First-principles data

| compound | symmetry | experiment | functional | K<sub>0</sub> [GPa] |
|---|---|---|---|---|
| cubic perovskite lead titanate | - | PbTiO3 (tetragonal perovskite, P4mm): bulk modulus 82.4 GPa (powder, 298 K, Birch-Murnaghan fit, K0' fixed at 4, diamond-anvil X-ray diffraction) | r2SCAN meta-GGA | 193 |
| BaPbSn | P-3m1 | - | r²SCAN+rVV10 | 36 |